Compound & Symmetry & Case & Functional & Remark & Result \\
\hline
ordered LiGaSe1.5Te0.5 & C2, No. 5 & ε_biax = -1% in the (010) plane & PBEsol & - & volume per atom 24.2 Å³/atom \\
Hg2Zn4S5Se & R3m, No. 160 & ε_biax = +1% in the (0001) plane & r2SCAN & without LO-TO splitting & top zone-centre optical mode 332 1/cm \\
AsPTe3 & Cm, No. 8 & - & r²SCAN+D3(BJ) & - & ΔHf 0.08 eV atom⁻¹ \\
Cu5Bi & C2/m, No. 12 & - & PBEsol & - & ΔHf 0.21 eV atom⁻¹ \\
paraelectric barium aluminate & - & +3.6% shear deformation between [1-100] and [0001] & PET-OMAD-S (machine-learned potential) & - & strain-induced change in total energy 1.129 meV atom⁻¹; τ_shear 0.819 GPa \\
NbAl4 & R-3m & - & HSE06 & - & calculated bandgap 0.00 eV \\
Sc2AlN & P63/mmc, No. 194 & - & MACE-MPA-0 (machine-learned potential) & without LO-TO splitting & top zone-centre optical mode 447 1/cm \\
Ca2PdH4 & I4/mmm, No. 139 & - & vdW-DF-cx & - & elastic constant C13 28.67 GPa; elastic constant C33 102.0 GPa; elastic constant C44 24.75 GPa; Poisson's ratio (Hill) 0.244; longitudinal wave speed cL in a polycrystal 5.029 km s⁻¹; S-wave velocity of the polycrystalline material 2.925 km s⁻¹ \\
ordered Na1.5Li0.5Se & P-4m2, No. 115 & - & PBEsol & - & volume per atom 24.0 Å³/atom \\
Sc5YN6 & Pmmm, No. 47 & - & PBEsol & - & ΔHf -2.02 eV atom⁻¹ \\
ordered Cd0.75Mg0.25Se0.25Te0.75 & R3m, No. 160 & - & PET-OMAD-S (machine-learned potential) & - & elastic constant C44 11.66 GPa; Poisson's ratio (Hill) 0.353; longitudinal wave speed cL in a polycrystal 3.339 km s⁻¹; S-wave velocity of the polycrystalline material 1.593 km s⁻¹; Debye temperature from elastic wave velocities 167.4 K \\
ordered Cd0.75Mg0.25S0.5Te0.5 & P3m1, No. 156 & under 6 GPa & r2SCAN & - & volume per atom 26.7 Å³/atom \\